First-principles data

1. reaction Hf(NH2)CpCl* → HfCpCl* + NH2* on Hf/N-terminated HfN(100): r2SCAN+rVV10//rev-vdW-DF2 (remark: this method puts whole depositions too far uphill) reaction energy with each species adsorbed separately 0.50 eV